DFT results

Formula; Space group; Case; Method; Remark; ²⁹Si isotropic hf coupling (Axx + Ayy + Azz)/3 [MHz]; Anisotropic ²⁹Si hyperfine constant b (A∥ = a + 2b) [MHz]
alpha-quartz O2Si; -; Ir_Si defect, charge -1, spin 1, about C2 symmetry, nucleus: Si with 4 O at 1.60 to 1.62 Å, 3.03 Å from the atom with the most spin, mean of 2 alike; PBEsol on HSE06 geometries; the isotropic part lacks core polarization; 2.92; -0.51
4H-CSi; #186; F_C–Sc_Si, 4H polytype, charge +1, spin 1/2, on the hexagonal site of C and the quasi-cubic site of Si, about Cs symmetry, nucleus: Si with 4 C at 1.87 to 1.90 Å, 2.89 Å from the atom with the most spin; DFT-HSE06; the isotropic part lacks core polarization; -39.6; -3.72
zincblende GeSi; -; Mn_i defect, an ordered alloy, charge +1, spin 2, about C3v symmetry, nucleus: Si with 4 Ge at 2.39 to 2.46 Å and 1 Mn at 2.52 Å, 2.52 Å from the atom with the most spin, mean of 3 alike; r2SCAN on HSE06 geometries; the isotropic part lacks core polarization; 3.47; 1.17
Si-I; -; Pt_Si–S_Si, charge -1, spin 1/2, about Cs symmetry, nucleus: Si with 1 Pt at 2.35 Å and 3 Si at 2.35 to 2.37 Å, 2.35 Å from the atom with the most spin, mean of 2 alike; DFT-HSE06; "this charge is never the stable one; the isotropic part lacks core polarization"; -133; -14.3
beta-Si3N4; P63/m; Si on N's site next to Ti on Si's site, charge +3, spin 1, on the N site with 3 Si at a mean 1.74 Å, about Cs symmetry, nucleus: Si with 4 N at 1.70 to 1.79 Å, 3.13 Å from the atom with the most spin, mean of 2 alike; DD-PBE0 on HSE06 geometries; the isotropic part lacks core polarization; -2.04; -0.45
sinoite (N2OSi2); -; Cr_Si defect, charge -1, spin 3/2, about C1 symmetry, nucleus: Si with 1 O at 1.64 Å and 3 N at 1.69 to 1.74 Å, 2.99 Å from the atom with the most spin; r2SCAN on HSE06 geometries; the isotropic part lacks core polarization; -10.1; -0.69
zircon-type HfO4Si; -; F_O–Ti_Hf, charge -1, spin 1, about Cs symmetry, nucleus: Si with 4 O at 1.60 to 1.63 Å, 3.51 Å from the atom with the most spin; DFT-HSE06; the isotropic part lacks core polarization; -3.38; -0.36
baddeleyite (O2Zr); -; C_O–Si_Zr, charge +1, spin 1/2, on the O site with 4 Zr at a mean 2.21 Å, about C1 symmetry, nucleus: Si with 3 O at 1.64 to 1.67 Å and 1 C at 1.86 Å, part of the defect, 1.86 Å from the atom with the most spin; PBEsol on HSE06 geometries; "this charge is never the stable one; the isotropic part lacks core polarization"; 31.7; -3.43